Computed values

* cubic Ca6ZrO8 (Fm-3m): r²SCAN shear modulus 73 GPa, Young's modulus 179 GPa
* monoclinic AgMg3GaTe5 (P21): r2SCAN+rVV10 shear modulus 14 GPa, Young's modulus 37 GPa
* trigonal ScInI6 (P-31m): r²SCAN shear modulus 3 GPa, Young's modulus 9 GPa
* tetragonal ordered Sn0.1Si0.9 (I-4): r2SCAN+rVV10 shear modulus 62 GPa, Young's modulus 151 GPa
* triclinic CsLiMg3(BF4)8 (P-1): r²SCAN shear modulus 6 GPa, Young's modulus 14 GPa
* orthorhombic Y2SnSb (Cmcm): r²SCAN shear modulus 37 GPa, Young's modulus 92 GPa
* cubic Ra2CeRuO6 (Fm-3m): r²SCAN shear modulus 68 GPa, Young's modulus 177 GPa
* cubic PbWO4 (P213): r²SCAN shear modulus 19 GPa, Young's modulus 47 GPa
* rhombohedral MnPt2Zn2Al2 (R-3m): r²SCAN shear modulus 52 GPa, Young's modulus 139 GPa
* triclinic PbGe7O16 (P1): r²SCAN shear modulus 19 GPa, Young's modulus 41 GPa
* NbGeSb (Pnma): r²SCAN shear modulus 94 GPa, Young's modulus 227 GPa
* tetragonal Zr2NiSi4Te2 (I4/mmm): r²SCAN shear modulus 35 GPa, Young's modulus 82 GPa
* Sc4Pt12B (Im-3m): r²SCAN shear modulus 82 GPa, Young's modulus 218 GPa
* monoclinic Li2IrO3 (P21/m): r²SCAN shear modulus 69 GPa, Young's modulus 176 GPa
* trigonal Fe2Co3Al (P-3m1): r²SCAN shear modulus 122 GPa, Young's modulus 305 GPa
* cubic Nd2Ti2O7 (Fd-3m): r2SCAN+U shear modulus 103 GPa, Young's modulus 264 GPa
* zircon-type HoAsO4: r2SCAN+rVV10 shear modulus 65 GPa, Young's modulus 170 GPa
* LiPrSiO4 (I-4): r²SCAN shear modulus 59 GPa, Young's modulus 153 GPa
* monoclinic ordered W0.5Mo0.5Se2 (Pm): r2SCAN+rVV10 shear modulus 35 GPa, Young's modulus 85 GPa
* triclinic Zr3O3N2 (P-1): r²SCAN shear modulus 64 GPa, Young's modulus 169 GPa
* tetragonal KInTe2 (I4/mcm): r2SCAN+rVV10 shear modulus 14 GPa, Young's modulus 35 GPa
* Hf12Re3Os6Ag5 (Cmmm): r²SCAN shear modulus 90 GPa, Young's modulus 234 GPa
* Ca5V3O13 (P-3): r2SCAN+U shear modulus 26 GPa, Young's modulus 69 GPa
* rhombohedral ZnNiPt3O8 (R-3m): r2SCAN+U shear modulus 52 GPa, Young's modulus 133 GPa